Calculated properties

We ran DFT-r2SCAN on an O atom (bonded to 2 In and 1 Zn; to 2 In and 2 Zn without the defect; 3.01 Å from the defect) at an O vacancy (charge 0; the missing O was bonded to 3 In; nearest metals In at 1.3 Å, In at 1.7 Å, In at 3.4 Å, Zn at 3.5 Å and In at 3.5 Å) in amorphous InZnO_x (In/Zn = 2/1) (remark: such values missed their lab check; a learned potential made the glass; the structure isn't a minimum in HSE06; it may ionize in a larger cell; includes a lasting rearrangement of the glass) and found that its ¹⁷O QCC (C_Q) is 3.55 MHz and its asymmetry η_Q of the quadrupole coupling tensor is 0.11.
When gaseous Mo(CO)(CNMe) (name: carbonyl(methyl isocyanide)molybdenum) is calculated with G0W0@ωB97X-D3(BJ)//ωB97X-D3(BJ) (remark: not checked against measurements; a ground state's spin is unsure), the binding energy of occupied level 1, counted from the highest, with levels of like energy grouped is 6.3 eV, the binding energy of occupied level 2, counted from the highest, with levels of like energy grouped is 6.8 eV, the binding energy of occupied level 3, counted from the highest, with levels of like energy grouped is 7.0 eV, the binding energy of occupied level 4, counted from the highest, with levels of like energy grouped is 7.2 eV, the binding energy of occupied level 5, counted from the highest, with levels of like energy grouped is 7.5 eV and the binding energy of occupied level 6, counted from the highest, with levels of like energy grouped is 11.8 eV.
When Rh on In's site in zinc-blende InP (F-43m) (net spin 0 μB at charge +2 and 1 μB at charge +1) is calculated with DD-r2SCAN, the mass-weighted lattice relaxation ΔQ between the +2 and +1 charge states is 2.41 amu^½ Å and the maximum displacement of any atom between the q = +2 and q = +1 geometries is 0.13 Å.
We ran DFT-r2SCAN on monoclinic (P21/c) Hf0.5Zr0.5O2 with Y on 3.12% of the cation sites and P on 3.12% of the cation sites (stress-free, one quasi-random Hf15Zr15YPO64 cell) and found that its mean static dielectric constant at fixed strain is 19.1, its ε_min^S (static, smallest principal value) is 16.2, its middle principal static relative permittivity at fixed strain is 19.9 and its largest principal static relative permittivity ε^S is 21.2.
We ran harmonic transition-state theory on rev-vdW-DF2 on dissociation of adsorbed Ir(CH3C(O)CHC(CH2)O) into Ir* and CH3C(O)CHC(CH2)O* on Ir(100) (remark: this method missed its lab check on barriers; the barrier may be too low, as DFT didn't follow the whole path) and found that its log10(k_f/s⁻¹) at 200 °C is 5.3, its log10(k_f/s⁻¹) at 300 °C is 6.6, its log10(k_f/s⁻¹) at 400 °C is 7.5 and its log10(k_rev/s⁻¹) at 300 °C, per site at unit coverages is 7.8.
When a C atom (in a molecule with no bond to the surface; bonded to H and 2 C; one of 5 alike) of intact adsorbed aniline on amorphous Si3N4 with 4.3 NH2 and 4.3 NH per nm² (coverage 0.86 per nm²) is calculated with r2SCAN+rVV10 (remark: one small patch, and a learned potential made the glass; the surface is metastable, as it has a lower form), the r(C-H) is 1.08 Å, the shortest C-C bond distance is 1.39 Å, the max. C-C bond distance is 1.40 Å and the vertical offset Δz from the highest non-H atom of the pre-adsorption surface is 1.9 Å.
When the recoil ejection of O from the surface of surface-fluorinated bixbyite In2O3(111), 3.4 bridging F nm⁻² (PKA: O, 3 O-In bonds to the surface, depth 0.63 Å below the highest atom, polar angle 25° from the outward normal, random unblocked azimuth, 1.78 nm² cell, 0 K) is calculated with DFT-r2SCAN, the mean length of its O–In bonds with the surface prior to the kick is 2.13 Å, the pre-recoil Bader charge Q_B of the O that receives the kick is -1.21 e and the average net atomic charge (Bader) per In atom bonded to it before the recoil is applied is 1.93 e.
We ran DFT-PBEsol on a (001) superlattice of anatase TiO2 and HfO2 (5 and 1 cation planes in turn, stress-free, space group C2, the ideal anatase cell's axes a ≤ b) (remark: not checked against measurements; functionals disagree on whether it's polar; its symmetry isn't settled) and found that its average Ti polar off-centering along a is 0.009 Å, its b component of the average Ti polar displacement is 0.009 Å and its c component of the average Ti polar displacement is 0.000 Å.
When an O atom (bonded to 3 Ga; 2.98 Å from the defect) at interstitial H (charge +1; as a hydroxyl; nearest metals Ga at 2.3 Å, Ga at 2.6 Å, Ga at 2.7 Å, Ga at 3.1 Å and Ga at 3.3 Å) in amorphous Ga-Zn oxide (Ga:Zn = 2:1) is calculated with DFT-r2SCAN (remark: not checked against measurements; a learned potential made the glass; includes a lasting rearrangement of the glass; without the cell's charged background, about 0.2 eV higher per unit of positive charge; with the core hole its sign may differ), the initial-state chemical shift of the O 1s binding energy from its mean in the defect-free film is 0.88 eV and the O 1s binding energy shift in the initial-state approximation, relative to the same atom without the defect is 0.18 eV.
We ran r2SCAN+rVV10 on a P atom (in Cl2P; bonded to 2 Cl, and to Ge of the surface) of reacted PCl3 (split into Cl2P (on Ge) and Cl (on Ge)) on clean Ge(100)-p(2×2) with buckled dimers (adsorbate coverage of 0.78 per nm²) (remark: other products may be lower) and found that its smallest bond length d(P–Cl) is 2.08 Å, its max. P-Cl bond distance is 2.09 Å, its P(adsorbate)-Ge(surface) bond distance is 2.37 Å and its vertical offset Δz from the highest non-H atom of the pre-adsorption surface is 1.7 Å.
When the band of the Si-O stretch of OH bonded to Hf and Si (mixed with the torsion of OH bonded to Si; 2 modes per cell) at the reacting site before the step Hf-O-H* + Zr(NMe2)4 → Hf-O-Zr(NMe2)3* + HNMe2 (earlier: HfCl4 binds at O-H and loses Cl as HCl, then H2O replaces the grafted group's Cl with OH, releasing HCl (three times)) on α-cristobalite SiO2(101) surface with 4.9 single silanol groups per nm² (cell area 1.6 nm²) is calculated with DFT-PBEsol (remark: such values missed their lab check in r2SCAN+rVV10), the intensity-weighted band centre (harmonic) is 846 1/cm.
When interstitial palladium in CuAu-ordered Ga0.5Al0.5As (P-4m2) (ordered structure, atoms exchanged with the bulk elements) is calculated with r2SCAN with HSE06 band edges (remark: a lower state may be missing; not checked against measurements), the defect formation enthalpy with the Fermi energy at midgap is 1.09 eV and the favoured charge state with the Fermi energy at the middle of the band gap is 0.00 e.
When gaseous Ti(NHtBu)(OMe)3 (name: (tert-butylamido)trimethoxotitanium) is calculated with B2GP-PLYP-D3(BJ)//ωB97X-D3(BJ) (remark: not checked against measurements), the ionization energy without geometry relaxation is 8.16 eV, the AIE is 7.27 eV, the AEA is 0.20 eV and the first VDE of the corresponding monoanion is 0.92 eV.
When an O atom (of a hydroxyl; neighbours Zn at 2.00 Å (which has 4 O), In at 2.24 Å (5 O), In at 2.52 Å (5 O); H at 0.992 Å; 0.99 Å from the defect) at an O vacancy holding two H (charge +2; as one H on metal and a hydroxyl; the missing O was bonded to 3 In and 1 Zn; nearest metals In at 2.1 Å, In at 2.2 Å, Zn at 2.7 Å, In at 2.7 Å and Zn at 2.9 Å) in amorphous In-Ga-Zn-O (In:Ga:Zn = 3:1:1) is calculated with HSE06 on r2SCAN geometries (remark: such values missed their lab check; a learned potential made the glass), the ¹⁷O QCC (C_Q) is -3.57 MHz and the asymmetry η_Q of the quadrupole coupling tensor is 0.50.
We ran DFT-r2SCAN on platinum dialuminide (Fm-3m) (CaF2-type, under pure shear stress on (111) along [1-10]) (remark: not checked against measurements; approximate; only a few wavevectors were tested) and found that its critical true stress σ_c (phonon instability occurs first) is 2.94 GPa and its engineering shear strain at the onset of instability is 9.2 %.
We ran ωB97M-V//ωB97X-D3(BJ) on gas-phase Nb(N(CH3)2)5 + H -> Nb(CH3NCH2)(N(CH3)2)4 + H2 (remark: this method missed its lab check on transition metals' reaction enthalpies) and found that its enthalpy change from reactants to products at 298 K is -121.7 kJ/mol, its molar Gibbs energy change on reaction at 100 °C and a pressure of 1 bar is -139.1 kJ/mol, its molar Gibbs energy change on reaction at 200 °C and a pressure of 1 bar is -142.9 kJ/mol, its molar Gibbs energy change on reaction at 300 °C and a pressure of 1 bar is -146.6 kJ/mol and its molar Gibbs energy change on reaction at 400 °C and a pressure of 1 bar is -150.1 kJ/mol.
We ran B2GP-PLYP-D3(BJ)//ωB97X-D3(BJ) on the gas-phase electron–BH2(NiPr2) collision process yielding the BH(NiPr2)⁺ fragment ion, a neutral H atom and 2 free electrons (remark: not checked against measurements) and found that its 0 K thermochemical threshold energy is 10.19 eV.
We ran ωB97X-D3(BJ) on gaseous Ti(NH2)Cl3 and found that its total dipole moment is 3.14 D.
We ran rev-vdW-DF2 on the band of the umbrella of CH3 bonded to Pt (2 modes per cell) at the reacting site after the step Pt(MeCp)Me3 → Pt(MeCp)Me2* + Me* on Ru(0001), with a quarter layer of O in hcp hollows (2×2) (cell area 1.0 nm²) (remark: not checked against measurements; the product may have lower forms) and found that its infrared intensity I_⊥ (per cell, field perpendicular to the surface plane) is 0.4 km/mol.
When CF2C(OH)CHC(CF3)OH adsorbed on the Al/Cu-terminated (001) surface of η2-CuAl, indexed with b < c < a is calculated with optB88-vdW//rev-vdW-DF2 (remark: the same calculation in rev-vdW-DF2 missed its lab check), the E_ads (negative if bound) is -2.59 eV and the energy of formation from H2O(g), CH4(g), HF(g) and H2(g) is 7.35 eV.
When the second transition state of Si-Ge bond rupture in the wet etching of SiGe by aqueous OH⁻ (cluster model Si(GeH3)(OH)2-GeH3) (2 further explicit waters, etchant at 1 mol/L, associative path; at this point: Si-Ge breaks) is calculated with B3LYP-D4/C-PCM, the interatomic distance r(Si-Ge) for the bond to the departing group is 2.949 Å and the magnitude of the imaginary wavenumber is 85 1/cm.
When the gas-phase ligand exchange GeH3Cl + SiH4 → GeH4 + SiH3Cl is calculated with ωB97X-D3(BJ), the reaction entropy change ΔS at 298 K and a pressure of 1 bar is -0.4 J/(mol K) and the zero-point energy correction to the reaction enthalpy is 0.4 kJ/mol.
We ran LAK on r2SCAN geometries on an H atom (neighbours In at 1.87 Å (which has 5 O), In at 1.97 Å (5 O); nearest O at 2.55 and 2.71 Å) at an O vacancy holding one H (charge +1; as H on metal; the missing O was bonded to 2 In and 1 Ga; nearest metals In at 1.9 Å, In at 2.1 Å, Ga at 2.7 Å, Ga at 3.1 Å and Ga at 3.4 Å) in amorphous In-Ga-Zn oxide (In:Ga:Zn = 3:2:1) (remark: such values missed their lab check, which had only other elements; a learned potential made the glass) and found that its ²H QCC (C_Q) is 0.063 MHz and its asymmetry η_Q of the quadrupole coupling tensor is 0.18.
When the Ru–Ru solute pair (both atoms on Mo lattice sites) in molybdenum (Im-3m) (108-site supercell, r = 2.92 Å, lattice-site spacing 2.73 Å, no neighbours of the host in common) is calculated with DFT-r2SCAN (remark: this method missed its lab check on indium's pairs in Cu and Ag), the pair binding energy (positive when binding is favorable) is 0.117 eV.
When an In atom (bonded to 6 O; 3.79 Å from the defect) at an O vacancy holding two H (charge 0; as two H on metals; the missing O was bonded to 3 In and 1 Ga; nearest metals Ga at 1.8 Å, In at 2.3 Å, In at 2.4 Å, In at 2.5 Å and In at 3.6 Å) in amorphous In-Ga-Zn oxide (In:Ga:Zn = 10:1:1) is calculated with HSE06 on r2SCAN geometries (remark: such values missed their lab check, which had only other elements; a learned potential made the glass; includes a lasting rearrangement of the glass), the C_Q(¹¹⁵In) is 245 MHz.
We ran r2SCAN + T-matrix and Boltzmann transport on Co on Ga's site in zinc-blende GaSb (F-43m) (charge -1, 3 unpaired electrons, no free-carrier scattering, 1e20 defects/cm³) (remark: this method missed its lab check on dopants that give free carriers; leaves out scattering by the defect's spin or reorientation) and found that its average phonon-defect scattering rate at 0.5 THz due to the mass difference only is 0.00046 ns⁻¹, its average phonon-defect scattering rate at 1 THz due to the mass difference only is 0.011 ns⁻¹, its average phonon-defect scattering rate at 1.5 THz due to the mass difference only is 0.17 ns⁻¹, its average phonon-defect scattering rate at 2 THz due to the mass difference only is 0.60 ns⁻¹ and its average phonon-defect scattering rate at 3 THz due to the mass difference only is 0.068 ns⁻¹.
We ran DFT-r2SCAN on W substituting for Si at the coincidence interface of C54 TiSi2(001) with Si-terminated 3C-SiC(111) (one solute atom per 0.59 nm², matched at 3:7 surface cells, rotated by 10.7°, SiC strained by 1.6% and 1%, with a the shortest axis and c the longest) (remark: not checked against measurements; an idealized interface, with no sites tried inside the SiC) and found that its minimum segregation energy over all sites, relative to a substitutional site in bulk TiSi2 (negative if bound) is -2.73 eV.
When the dissociation of aqueous [Sn(C2H6O7P2)(H2O)2] into H⁺ and [Sn(C2H6O7P2)(OH)(H2O)]⁻ (ligand, in any protonation state: 1-hydroxyethane-1,1-diphosphonate) is calculated with ωB97M-V/SMD//B3LYP-D4 with 12 explicit outer waters (remark: this method missed its lab check; the method's mean absolute error on like measurements is 1.6 log units), the acid dissociation constant (pKa) at 25 °C is 4.7 and the Δ_rG⦵(25 °C) is 26.7 kJ/mol.
We ran rev-vdW-DF2//r2SCAN+rVV10 on the etch step CH3Cl(g) → CH3 (on 1 Al and 2 Ru) + Cl (on 2 Ru) (CH3Cl breaking its C-Cl bond) on clean RuAl(110) (1.00 nm² surface cell) (remark: not checked against measurements; its electronic state is in doubt; r2SCAN+rVV10's magnetism here may be an artefact) and found that its reaction barrier with respect to the adsorbed reactant is 0.73 eV, its energy of the transition state relative to the isolated reactants is 0.05 eV and its energy barrier for the back reaction is 2.18 eV.
When WZ Al0.75Y0.25N(0001) between (0001)-oriented hafnium plates with no voltage across them (8 cation planes thick, ordered alloy, zigzag chains of the rarer cation, strained hcp Hf (film lattice), single domain, planes indexed from the interface at the tail of the polarization arrow) is calculated with r2SCAN+rVV10 (remark: not checked against measurements; the electrode is strained by up to 5.0%; an interface reacted), the polar cation–anion offset (out of plane, cation plane no. 1) is 2.23 Å, the polar cation–anion offset (out of plane, cation plane no. 2) is 0.59 Å, the polar cation–anion offset (out of plane, cation plane no. 3) is 0.58 Å, the polar cation–anion offset (out of plane, cation plane no. 4) is 0.58 Å, the polar cation–anion offset (out of plane, cation plane no. 5) is 0.58 Å and the polar cation–anion offset (out of plane, cation plane no. 6) is 0.59 Å.
When interstitial bromine in dinickel silicide (Pnma) (Br kicks out one Si and occupies its site, HBr and H2 partial pressures of 1 bar each, neglecting compound formation) is calculated with PBEsol on rescaled r2SCAN geometries (remark: not checked against measurements; the whole cell distorts with the interstitial, so it may depend much on the cell's size; the small cell strains the interstitial, raising its energy), the log10 of the equilibrium concentration of dissolved Br in atoms per host atom at 100 °C is -108.5, the log10 of the equilibrium concentration of dissolved Br in atoms per host atom at 400 °C is -62.4 and the log10 of the equilibrium concentration of dissolved Br in atoms per host atom at 800 °C is -40.9.
We ran LAK on r2SCAN geometries on an O atom (bonded to 1 In and 3 Zn; 3.31 Å from the defect) at two interstitial H from a split H2 (charge 0; as one H on metal and a hydroxyl; the metals nearest to either H are Zn at 1.6 Å, Zn at 1.7 Å, Zn at 2.5 Å, Zn at 2.5 Å and In at 2.7 Å) in amorphous InZnO_x (In/Zn = 1/3) (remark: such values missed their lab check; a learned potential made the glass; includes a lasting rearrangement of the glass) and found that its ¹⁷O QCC (C_Q) is 2.70 MHz.